Simulation summary

(010)-oriented Bi2Sb2STe5 surface (space group Cm), 4.3 Å film / r²SCAN (remark: doubtful: it includes the strain energy of another functional's geometry) / surface energy: 0.16 J/m²
(110)-oriented ordered Hf0.5Ti0.5Si surface (space group P2_1/m), 6.0 Å film / GGA-PBE / surface energy: 2.04 J/m²
(11-20)-oriented ordered SnSe0.5Te0.5 surface (space group R-3m), 4.3 Å film / SevenNet-l3i5 (machine-learned potential) / surface energy: 0.14 J/m²
(10-10)-oriented PbCdMg10 surface (space group P-62m), 14.3 Å film / DFT-LDA (remark: doubtful: it includes the strain energy of another functional's geometry) / surface energy: 0.89 J/m²
(11-20)-oriented MoVN2 surface (space group P-6m2), 4.2 Å film / r²SCAN / surface energy: 2.66 J/m²
(001)-oriented NiPd surface (space group Pmmn), 16.2 Å film / GGA-PBE / surface energy: 1.57 J/m²
(11-20)-oriented AlB4As5 surface (space group R3m), 3.5 Å film / GGA-PBEsol / surface energy: 0.84 J/m²
(11-20)-oriented ordered HgS0.5Se0.5 surface (space group P3m1), 8.7 Å film / PET-MAD-S 1.6 (machine-learned potential) / surface energy: 0.17 J/m²
(100)-oriented W2Nb surface (space group Fmmm), 6.4 Å film / vdW-DF-cx (remark: doubtful: it includes the strain energy of another functional's geometry) / surface energy: 4.00 J/m²
(100)-oriented Cd3SeS2 surface (space group Imm2), 10.4 Å film / r²SCAN / surface energy: 0.43 J/m²
(110)-oriented ordered MgS0.5Se0.5 surface (space group P4/mmm), 5.3 Å film / SevenNet-l3i5 (machine-learned potential) / surface energy: 0.26 J/m²
Ni3Al4 (space group C2/m), (001) surface, 9.1 Å film / r²SCAN (remark: doubtful: it includes the strain energy of another functional's geometry) / surface energy: 1.57 J/m²
(111)-oriented cubic rubidium sulfide surface, 18.1 Å film / GGA-PBE / surface energy: 0.15 J/m²
(11-20)-oriented ordered KCl0.5I0.5 surface (space group R-3m), 4.5 Å film / DFT-LDA / surface energy: 0.25 J/m²
(010)-oriented ordered In0.5Al0.5Sb surface (space group Cm), 8.6 Å film / GGA-PBE / surface energy: 0.28 J/m²
(001)-oriented lutetium nitride surface (space group Fm-3m), 11.9 Å film / GGA-PBE / surface energy: 1.18 J/m²